DFT results

r2SCAN+rVV10 predicts that Cu substituting for Mn in FrMnF3 [Pm-3m] (1 in 6) has a total spin magnetic moment of the cell of 4 Bohr magnetons and a maximum local spin moment of 4.450 Bohr magnetons.

LDA predicts that a neutral Mo vacancy in VMo4Ge3 [C2/c] (32-atom cell, from the pure elements) (remark: doubtful: it includes the strain energy of another functional's geometry) has a defect formation enthalpy ΔH<sub>f</sub> of 1.52 eV.

PBEsol predicts that GaNi<sub>2</sub>Hf [Fm-3m, cubic] has a calculated band-gap energy of 0.00 eV.

PBEsol predicts that the (11-20) surface of CdGeTeO6 [P312] (7.6 Å film) has an ionization energy of 7.25 eV.

HSE06 gives the Br<sub>Te</sub> defect in PtSeTe [C2/m, monoclinic] (1 in 12) a near-Fermi-level density of states (DOS, window half-width ≈ 0.4 eV) of 0.275 states/eV per atom.

PBEsol gives the neutral V<sub>Mo</sub> defect (site 2 of 3) in Rh<sub>5</sub>Mo<sub>3</sub> [Amm2, orthorhombic] (32-atom cell) a near-Fermi-level density of states (DOS, window half-width ≈ 0.4 eV) of 0.796 states/eV per atom.

r2SCAN gives Sn<sub>4</sub>In<sub>3</sub>AlBa<sub>4</sub>H<sub>4</sub> [P3m1, trigonal] an effective mass of electrons of 0.29 m_0.

PBEsol gives Ag<sub>3</sub>Pd<sub>4</sub> [I4/mmm, tetragonal] a near-Fermi-level density of states (DOS, window half-width ≈ 0.2 eV) of 0.936 states/eV per atom.